Computed values

r²SCAN+rVV10 predicts that an inhibitor layer of acetylacetone (enol) (bound by Hacac → C5H7O2* + ½ H2) on clean Ru(0001) (surface cell area 1.57 nm², 0.6 molecules nm⁻²) has an average C-Ru bond length to the surface of 2.22 Å, an average O-Ru bond length to the surface of 2.16 Å, a mean Bader charge summed over the atoms of a molecule's largest adsorbed fragment of -0.68 e and a supercell dipole moment change from the uninhibited surface, positive when the positive end points to the vacuum of 0.55 e Å.